When GeBi4Te7 (space group P-3m1, no. 164) (-2% (0001) biaxial strain) is calculated with GFN1-xTB (tight binding), the strain energy is 3.702 meV/atom and the mean in-plane stress σ∥ (positive = tensile) is -1.060 GPa.

When CaMnSn (space group P4/nmm, no. 129) (fixed CaRhSn cell) is calculated with DFT (LDA), the total magnetic moment per atom is 1.21 μB per atom.

We ran PET-MAD-S 1.6 (machine-learned potential) on Rb2NaInCl4 (space group P2/m, no. 10) and found that its formation energy per atom is -1.84 eV/atom.

We ran rMS-RPBEl on MgSiPAs (space group Cc) and found that its theoretical VBM–CBM gap is 1.53 eV.